Calculated properties

Calculations on the (100) facet of Al<sub>2</sub>La<sub>3</sub>Ni<sub>4</sub> (space group C2/m) (half a plane of La termination above Ni) with r2SCAN meta-GGA yield an out-of-plane displacement of outer lanthanum atoms (positive away from the slab centre) of -0.33 Å. Calculations on the (10-11) facet of hexagonal BiNa<sub>3</sub> (space group P6<sub>3</sub>/mmc) (Na termination above 2 Na) with r2SCAN+rVV10 yield an out-of-plane displacement of outer sodium atoms (positive away from the slab centre) of -0.42 Å. Calculations on the (130) surface of Zr3ZnO (space group Cmcm) (ending in Zn over Zr) with r2SCAN meta-GGA yield an out-of-plane displacement of outer zinc atoms (positive away from the slab centre) of 0.00 Å. Calculations on the (0001) facet of As<sub>2</sub>BaPd<sub>2</sub>Y (space group P-3m1) (half a plane of Ba termination above PdAs) with r2SCAN meta-GGA yield an out-of-plane displacement of outer barium atoms (positive away from the slab centre) of -0.38 Å. Calculations on the (001) facet of Cu<sub>4</sub>Se<sub>3</sub>Tl (space group P4/mmm) (half a plane of Tl termination above Se) with r2SCAN meta-GGA yield an out-of-plane displacement of outer thallium atoms (positive away from the slab centre) of -0.50 Å. With r2SCAN meta-GGA, we obtain for the (111) facet of CDy3Sn (space group Pm-3m) (a half-occupied layer of C termination above Dy3Sn) an out-of-plane displacement of outer carbon atoms (positive away from the slab centre) of -0.37 Å. With r2SCAN meta-GGA, we obtain for the (31-2) facet of Co<sub>8</sub>Pt<sub>3</sub> (space group C2/m) (Co<sub>8</sub>Pt<sub>3</sub> termination above Co<sub>8</sub>Pt<sub>3</sub>) an out-of-plane displacement of outer cobalt atoms (positive away from the slab centre) of -0.09 Å and an out-of-plane displacement of outer platinum atoms (positive away from the slab centre) of 0.06 Å. Calculations on the (100) facet of Au<sub>5</sub>CaZn (space group I-4m2) (2 Au termination above CaAuZn) with r2SCAN meta-GGA yield an out-of-plane displacement of outer gold atoms (positive away from the slab centre) of -0.18 Å. With r2SCAN meta-GGA, we obtain for the (103) surface of LaRu2As2 (space group I4/mmm) (ending in Ru over As) an out-of-plane displacement of outer ruthenium atoms (positive away from the slab centre) of -0.48 Å. With r2SCAN meta-GGA, we obtain for the (21-34) facet of InO<sub>6</sub>Y<sub>3</sub> (space group R-3) (Y<sub>2</sub>O<sub>2</sub> termination above O) an out-of-plane displacement of outer oxygen atoms (positive away from the slab centre) of -0.07 Å. With r2SCAN+rVV10, we obtain for the (110) facet of Br<sub>6</sub>Rb<sub>2</sub>Ti (space group Fm-3m) (2 Br termination above Rb<sub>2</sub>TiBr<sub>2</sub>) an out-of-plane displacement of outer bromine atoms (positive away from the slab centre) of -0.02 Å. Calculations on the (010) facet of Bi<sub>4</sub>O<sub>11</sub>Ru<sub>2</sub> (space group P-1) (BiO termination above O and Bi) with r2SCAN meta-GGA yield an out-of-plane displacement of outer oxygen atoms (positive away from the slab centre) of -0.03 Å and an out-of-plane displacement of outer bismuth atoms (positive away from the slab centre) of -0.19 Å. Calculations on the (10-110) facet of ErS<sub>2</sub>Tl (space group R-3m) (S termination above TlEr) with r2SCAN+rVV10 yield an out-of-plane displacement of outer sulfur atoms (positive away from the slab centre) of -0.09 Å. Calculations on the (100) facet of AgIrO<sub>6</sub>Sr<sub>2</sub> (space group P-1) (O termination above O and O) with r2SCAN meta-GGA yield an out-of-plane displacement of outer oxygen atoms (positive away from the slab centre) of -0.44 Å. Calculations on the (101) surface of Pr5GeSi2 (space group I4/mcm) (ending in half a plane of Pr over Pr and Si) with r2SCAN meta-GGA yield an out-of-plane displacement of outer praseodymium atoms (positive away from the slab centre) of -0.18 Å. Calculations on the (012) facet of CuLa<sub>3</sub>O<sub>6</sub> (space group P2/m) (O termination above O and LaO) with r2SCAN meta-GGA yield an out-of-plane displacement of outer oxygen atoms (positive away from the slab centre) of -0.33 Å. Calculations on the (110) facet of InNbO<sub>4</sub> (space group C2/m) (O termination above O and In) with r2SCAN meta-GGA yield an out-of-plane displacement of outer oxygen atoms (positive away from the slab centre) of -0.15 Å. With r2SCAN+U, we obtain for the (010) facet of O<sub>8</sub>V<sub>3</sub>Zn (space group Iba2) (half a plane of O termination above half a plane of O and O) an out-of-plane displacement of outer oxygen atoms (positive away from the slab centre) of 0.04 Å. With r2SCAN meta-GGA, we obtain for the (101) facet of Er<sub>2</sub>Mg<sub>2</sub>Ru (space group I4/mmm) (half a plane of Ru termination above Mg) an out-of-plane displacement of outer ruthenium atoms (positive away from the slab centre) of -0.49 Å. With r2SCAN+rVV10, we obtain for the (211) surface of BaS (space group Pm-3m) (ending in half a plane of BaS over BaS) an out-of-plane displacement of outer sulfur atoms (positive away from the slab centre) of 0.61 Å and an out-of-plane displacement of outer barium atoms (positive away from the slab centre) of 0.63 Å. With r2SCAN meta-GGA, we obtain for the (01-12) facet of PdRh<sub>2</sub>Sc<sub>4</sub> (space group R-3m) (half a plane of Pd termination above 2 Sc) an out-of-plane displacement of outer palladium atoms (positive away from the slab centre) of -0.34 Å. Calculations on the (100) surface of Ba2P7Br (space group P21/m) (ending in Br over Ba and 2 P) with r2SCAN+rVV10 yield an out-of-plane displacement of outer bromine atoms (positive away from the slab centre) of -0.20 Å. Calculations on the (10-11) surface of Rb3Sb2Br9 (space group P-3m1) (ending in half a plane of Br over RbBr) with r2SCAN+rVV10 yield an out-of-plane displacement of outer bromine atoms (positive away from the slab centre) of -0.43 Å. Calculations on the (100) surface of marcasite FeS2 (space group Pnnm) (ending in S over Fe) with r2SCAN meta-GGA yield an out-of-plane displacement of outer sulfur atoms (positive away from the slab centre) of -0.04 Å.